Computed values

A V_O^{×} center (site 4 of 4) in K2TiNbO6 [P4mm, #99] (cell size N_atoms = 30) was studied in HSE06, where its density of states within about 0.4 eV of the Fermi level equals 0.000 states/eV per atom, its net spin moment of the cell equals 1 μB and its largest spin moment on one atom equals 0.485 μB.
NbAuIn [P6_3/mmc, #194] was studied in r2SCAN, where its lattice constant a equals 4.664 Å, its lattice constant c equals 5.973 Å, its density equals 11.94 g/cm³, its mean distance to the nearest neighbour equals 2.790 Å and its mean distance from Au to its 11 nearest neighbours equals 2.957 Å.
Within r2SCAN, a Zn_Au center in CrPd9Au2 [P4/mmm, #123] (substituted fraction x = 1/4) (remark: not the ground state) is found to have a lattice constant a of 3.917 Å, a lattice constant c of 11.81 Å, a mean distance from the doped site to its 12 nearest neighbours of 2.764 Å and a change in volume per atom of -1.042 %.
The (100) face of CaNi2Ga2 [P4/nmm, #129] (slab thickness = 8.2 Å) was studied in HISS, where its calculated band gap equals 0.00 eV.
The (10-10) face of IrPt2 [P-3m1, #164] (slab thickness = 7.2 Å) was studied in r2SCAN, where its calculated band gap equals 0.00 eV.
Within r2SCAN, the (110) face of NbPdGa [I4mm, #107] (slab thickness = 12.3 Å) is found to have a surface energy of 1.83 J/m².
Within PBEsol, a (100) slab of Co3Ga (thickness ≈ 7 Å, Sn substituted for the outermost Ga) is found to have a density of states within about 0.2 eV of the Fermi level of 1.431 states/eV per atom, a spin polarisation near the Fermi level of -67.31 % and a largest spin moment on one atom of 1.738 μB.
The (0001) surface of Fe2Co3 [R-3m] (10.1 Å film) was studied in r2SCAN (remark: not the ground state), where its calculated band gap equals 0.00 eV.
An Ag_Sn center in rutile SnO2 (substituted fraction x = 1/8) was studied in r2SCAN, where its lattice constant a equals 4.782 Å, its lattice constant c equals 3.186 Å, its mean distance from the doped site to its 6 nearest neighbours equals 2.073 Å and its change in volume per atom equals 0.468 %.
Within TASK, the (001) surface of MgNb2S4 [Pnnm] (6.7 Å film) is found to have an ionization potential of 3.82 eV.
Within v2-sregTM, Ti substituting for Co in CsCl-type CoSi [Pm-3m] (6.25% Ti) is found to have a density of states within about 0.4 eV of the Fermi level of 0.475 states/eV per atom, a spin polarisation near the Fermi level of -31.11 %, a net spin moment of the cell of 10.46 μB and a largest spin moment on one atom of 0.825 μB.
Within PBEsol, Sc5PSe4 [I4/m, #87] is found to have a bulk modulus of 90 GPa.
A sheet of TiTe2 [R-3m] (2 layers) was studied in PBEsol+DMFT, where its largest lasting moment of a d shell in the paramagnet equals 0.115 μB, its largest instantaneous moment of a d shell equals 1.535 μB and its mass enhancement of the quasiparticles equals 1.164.
Ta4BiS7 [Cm, #8] (middle pair) was studied in HSE12s (remark: doubtful: it includes the strain energy of another functional's geometry), where its interaction energy of the pair (negative for attraction) equals 0.068 eV.
Within HISS, the (100) face of Mg2HfGa5 [I4/mmm, #139] (slab thickness = 4.0 Å) is found to have a density of states within about 0.2 eV of the Fermi level of 0.519 states/eV per atom.
Within MACE-MPA-0 (machine-learned potential), MoNi8 [I4/mmm] is found to have an energy of formation of -0.04 eV per atom.
The (110) face of IrRh3 [Pmmm, #47] (slab thickness = 10.9 Å) was studied in PBEsol, where its work function equals 5.40 eV.
An Ir_Co center (next to 7 Si) in Ru3Co5Si8 [R3, #146] (substituted fraction x = 1/10) was studied in PBEsol (remark: doubtful), where its net spin moment of the cell equals 1.847 μB.
Ni5In [Cmmm, #65] was studied in LDA, where its density of states within about 0.2 eV of the Fermi level equals 1.601 states/eV per atom, its spin polarisation near the Fermi level equals -24.35 % and its largest spin moment on one atom equals 0.162 μB.
Within PBEsol, Mg2Ni3In [P6_3/mmc, #194] is found to have a density of states within about 0.4 eV of the Fermi level of 0.676 states/eV per atom.
Ca2Pd2Bi [P4/mbm, #127] was studied in PET-MAD-S 1.6 (machine-learned potential) (remark: doubtful: it relaxed to a cell whose proportions differ from the given one's by over 8%), where its bulk modulus equals 59 GPa.
Within PBEsol, a Ga_Cu^{×} center in PdCuGaO4 [Imma, #74] (28-atom simulation cell, with respect to the elemental phases) (remark: doubtful) is found to have a defect formation energy of -1.86 eV.
Within r2SCAN+rVV10, a V_Fe^{×} center in LiLa2FeO6 [R-3, #148] (40-atom simulation cell, with respect to the elemental phases) (remark: not the ground state; doubtful: it includes the strain energy of another functional's geometry) is found to have a defect formation energy of 10.72 eV.
Within PBEsol, RbLaSe2 [R-3m] is found to have an energy of formation of -1.79 eV per atom.